Simulation summary

According to LAK, SiNb₂N₃ (P3̄m1) (-3.6% biaxial strain in the (0001) plane, other dimensions held) has a density of electronic states g(E) within roughly 0.4 eV on either side of the Fermi level of 0.272 states/eV per atom.
At the PBE+D3(BJ) level, NbWMo₂S₈ (P3m1) (+2% biaxial strain in the (0001) plane, other dimensions held) (remark: doubtful) shows a density of electronic states g(E) within roughly 0.4 eV on either side of the Fermi level of 0.190 states/eV per atom.